With r2SCAN+rVV10, we obtain for a trigonal SnS2(0001) slab (P-3c1, no. 165) an ionisation energy of 7.14 eV. Experiment gives SnS2 (P-3m1) an ionisation energy of 6.44 eV (single crystal, 300 K, slight surface contamination, possible band bending, XPS). With DFT-r2SCAN, we obtain for an orthorhombic Cu2SiTe2Se(1 0 0) slab (Cmc21, no. 36) an ionisation energy of 4.68 eV. With r2SCAN+rVV10, we obtain for a rhombohedral LaBN2(01-12) slab (R-3c, no. 167) an ionisation energy of 2.79 eV. Calculations on a hexagonal CaSiTeO6(10-12) slab (P6322, no. 182) with DFT-r2SCAN yield an ionisation energy of 6.50 eV. With r2SCAN+rVV10, we obtain for an orthorhombic HgMg2S3(1 1 0) slab (Cmc21, no. 36) an ionisation energy of 6.60 eV. Calculations on the (100) surface of Y3NTe3 (Pnma) with r2SCAN+rVV10 yield an ionisation energy of 5.02 eV. With DFT-r2SCAN, we obtain for a wurtzite-derived BeSiN2(1 0 0) slab an ionisation energy of 5.91 eV. Calculations on a rhombohedral Sr3As2O8(0001) slab (R-3m, no. 166) with DFT-r2SCAN yield an ionisation energy of 4.89 eV. Calculations on a tetragonal ordered InAs0.5P0.5(1 1 0) slab (I-42d, no. 122) with r2SCAN+rVV10 yield an ionisation energy of 5.27 eV. Calculations on the (100) surface of SrSnTe2 (Fd-3m) with DFT-r2SCAN yield an ionisation energy of 4.48 eV. With r2SCAN+rVV10, we obtain for a cubic In2SiF6(1 1 1) slab (Fm-3m, no. 225) an ionisation energy of 6.62 eV. Calculations on the (0001) surface of TlPt2S3 (P-3m1) with r2SCAN+rVV10 yield an ionisation energy of 5.22 eV.